rhombohedral BiAlO3 in R3c, +2.4% uniaxial strain parallel to [0001]
functional: vdW-DF2
reciprocal of the direction-averaged inverse hole effective mass: 1.911 mₑ

Al4O5 in Cmcm
functional: GGA-PBEsol
V/N: 10.3 Å3/atom

Cr3Pt in P63/mmc
functional: rVV10
density of states N(E) averaged over approximately E_F ± 0.2 eV: 1.216 states/eV per atom

Zr4Al3C6 in P63/mmc, applied [0001]–[11-20] shear of +3.6%
functional: GGA-PBEsol
density of states N(E) averaged over approximately E_F ± 0.4 eV: 0.098 states/eV per atom
strain energy per atom: 8.718 meV per atom
shear stress component: 6.400 GPa

EuLi2Ag3 in Cmmm
functional: GGA-PBEsol
magnetization M: 1.20 μB per atom

WTa3Se4Te4 in P3m1
functional: DFT-LDA
remark: doubtful
density of states N(E) averaged over approximately E_F ± 0.4 eV: 0.604 states/eV per atom

Mg3CdTe4 in P-43m
functional: DFT-LDA
G_VRH: 12.98 GPa
isotropic Young's modulus in the Voigt–Reuss–Hill (VRH) scheme: 35.24 GPa
elastic stiffness constant C11: 52.07 GPa
elastic stiffness constant C12: 35.85 GPa
elastic stiffness constant C44: 17.79 GPa

Bi in P63/mmc
functional: rSCAN
density of states N(E) averaged over approximately E_F ± 0.2 eV: 0.595 states/eV per atom
average Fermi velocity: 11.88 10⁵ m/s
E − E(R-3m): 237.8 meV per atom